Simulation summary

When PdV₅ (No. 123) is calculated with DFT (PBEsol), the electronic density of states near the Fermi level (within about 0.4 eV) is 1.198 states/eV per atom.
When Au2MnRhS4 (P2/c) (2 + 2 superlattice) is calculated with hybrid DFT (HSE06) (remark: doubtful: the cell isn't fully relaxed), the calculated bandgap is 0.0 eV.